Simulation summary

compound; symmetry; case; functional; result
Ir2La4Cl(0001) slab; R-3m, No. 166; -; RPBE; adsorption energy of N by RPBE -0.65 eV
ZnTi2Si4; Cmcm, No. 63; -; r2SCAN; "density 4.61 g/cm³; energy above competing phases 41 meV/atom; cohesive energy 4.64 eV/atom; states at Fermi level 0.21 per eV per atom"
CoHfGe2; Pbam, No. 55; -; PBEsol; net magnetic moment 0.0 μB per atom
VNb2C2; C2/c, No. 15; -; r2SCAN; formation energy -0.6 eV per atom
K2CuCl5; Pnma; -; HSE06; computed least direct gap 1.45 eV
InHf3N2; P63/mmc; -; r2SCAN+rVV10; formation energy -1.4 eV per atom
AlTi2; P63/mmc, No. 194; -; r2SCAN; formation energy -0.3 eV per atom
ordered Mg0.5Zn0.5O; P3m1, No. 156; gap: HSE06, wavelength: 589, thickness: 500; r2SCAN with independent particles and HSE06's gap; "spread of the onset of absorption between polarisations 0.25 eV; absorption coefficient at 589 nm 0.00 per μm; limiting solar efficiency of a film 500 nm thick 1.1 %; electronic permittivity by independent particles 3.14; Abbe number 25.3"
O'3-NiNaO2; -; neutral point defect V(O); r2SCAN+U; change of the net moment by a vacancy 2 μB
LaNi2B2; C2/c; -; r2SCAN; surface energy of the lowest termination of the easiest face 0.87 J/m²
ScAl3N4; Amm2; Mg on Sc's site; the study of a defect in DD-RSH-CAM (with r2SCAN's lattice and size correction); "defect's donor level by DD-RSH-CAM, below the conduction-band bottom 4.36 eV; defect's acceptor level by DD-RSH-CAM, above the valence-band top 1.57 eV; defect's deepest level by DD-RSH-CAM, from the nearer band edge 1.57 eV"
Al7InAg8Te16; I-4, No. 82; -; HSEsol; net magnetic moment 0.0 μB per atom